Compound	Symmetry	Method	Result
NaLuTi₂O₆	Amm2	DFT (PBEsol)	theoretical smallest direct gap 2.860 eV
In₅Sc₃N₈	P222	DFT (PBEsol)	volume 15 Å³ per atom
Ti₃Si₃N₈	Pm	DFT (PBE)	volume 12 Å³ per atom
Nb₄S₃Te₅	Pm	rev-vdW-DF2	theoretical band gap 0.0 eV